DFT results

hexagonal La2O3 (P-3m1), Hf on La's site next to a vacancy of La, charge -1, spin 1/2, about C1 symmetry, nucleus: La with 7 O at 2.38 to 2.79 Å, 2.57 Å from the atom with the most spin
functional: hybrid DFT (HSE06)
remark: this charge is never the stable one; not fully relaxed; the isotropic part lacks core polarization
lanthanum-139 principal hyperfine constant closest to zero: -8.97 MHz
middle eigenvalue of the ¹³⁹La hyperfine interaction tensor (ordered by absolute value): -11.8 MHz
largest-magnitude principal value of the ¹³⁹La hyperfine tensor: -14.1 MHz